First-principles data

CaMn2As2 in P4/nmm by DFT-r2SCAN (remark: not the ground state; doubtful) => near-Fermi-level density of states (DOS, window half-width ≈ 0.2 eV) 0.408 states/eV per atom
Co3Ni2AgSb6 in R-3 by DFT-HSE06 => near-Fermi-level density of states (DOS, window half-width ≈ 0.4 eV) 0.453 states/eV per atom
Ir6Ge2Si in P-62m by DFT-PBEsol => mass per unit volume 17.69 g cm⁻³, mean distance to the closest neighbouring atom 2.568 Å, lattice parameter a 7.221 Å, c lattice constant 2.758 Å, mean first-shell distance at the Ir site 2.730 Å
P4SO6 in P21/c, at 3 GPa by HSE06+D3(BJ) => average volume per atom 13 Å³/atom
KAuBa₂Sb₂ in P-6m2, No. 187 by r2SCAN+SOC => near-Fermi-level density of states (DOS, window half-width ≈ 0.4 eV) 0.487 states/eV per atom
FeNi₇ in P-6m2, No. 187 by DFT-HSE06 => net magnetic moment μ 1.0 Bohr magnetons per atom
CaLaGeSn in Amm2, No. 38 by PET-MAD-S 1.6 (machine-learned potential) => Voigt–Reuss–Hill shear modulus 30.14 GPa, VRH Young's modulus 75.32 GPa, ν (Hill average) 0.249, polycrystalline longitudinal sound velocity 4.109 km s⁻¹, transverse elastic wave velocity in the polycrystal 2.374 km s⁻¹, elastic Debye temperature θ_D 256.1 K
Pb₃ZrTi₂O₉ in P4/mmm, No. 123, at 3 GPa by DFT-PBEsol => average volume per atom 13 Å³/atom